First-principles data

crystal  functional  remark  result
Pd (001) on top of Ta2O5 (100) (B-type pentoxide structure)  r2SCAN+rVV10 with HSE06 band edges  -  electron barrier 1.08 eV
Fd-3m Gd2Sn2O7(110) on Fm-3m HfO2(110)  r2SCAN+rVV10 with HSE06 band edges  4f levels left out  valence offset (film less substrate) -0.74 eV; conduction offset (film less substrate) -1.62 eV
V2O5 (001)/Ba2PbO4 (112) interface  r2SCAN+rVV10  -  work of separation 0.51 J/m²; shortest distance across 2.55 Å; interface dipole 1.91 eV
AgGaTe2 (110) covered by AlSb (110), fit 3  r2SCAN+rVV10  this method missed its lab check  valence offset (film less substrate) 0.08 eV; conduction offset (film less substrate) 0.72 eV